Simulation summary

- AlCo2Ga [Fm-3m], double counting: fixed, bands: pbesol, kelvin: 600: PBEsol+DMFT at 600 K with a fixed double counting, paramagnetic DMFT spectral gap in the paramagnetic state 0.0 eV, m*/m_DFT from DMFT 1.48, γ per formula unit (DMFT) 5.6 mJ/(mol K²), maximum persistent local magnetic moment along one axis in the paramagnetic state (DMFT) 0.19 Bohr magnetons, maximum DMFT instantaneous local moment √⟨m_z²⟩ 1.35 Bohr magnetons
- Fe5Ni7 [C2/m]: PBEsol+DMFT at 600 K with a fixed double counting, paramagnetic DMFT spectral gap in the paramagnetic state 0.0 eV, maximum DMFT instantaneous local moment √⟨m_z²⟩ 2.60 Bohr magnetons, maximum persistent local magnetic moment along one axis in the paramagnetic state (DMFT) 2.30 Bohr magnetons
- CaNi2SnAs [I4mm]: r2SCAN+DMFT at 600 K with a fixed double counting, paramagnetic DMFT spectral gap in the paramagnetic state 0.0 eV, m*/m_DFT from DMFT 1.27, γ per formula unit (DMFT) 8.6 mJ/(mol K²), maximum DMFT instantaneous local moment √⟨m_z²⟩ 0.95 Bohr magnetons, maximum persistent local magnetic moment along one axis in the paramagnetic state (DMFT) 0.07 Bohr magnetons
- Nb7V [I4/mmm]: PBEsol+DMFT at 600 K with a fixed double counting, paramagnetic DMFT spectral gap in the paramagnetic state 0.0 eV, m*/m_DFT from DMFT 1.20, γ per formula unit (DMFT) 34.9 mJ/(mol K²), maximum DMFT instantaneous local moment √⟨m_z²⟩ 1.99 Bohr magnetons, maximum persistent local magnetic moment along one axis in the paramagnetic state (DMFT) 0.65 Bohr magnetons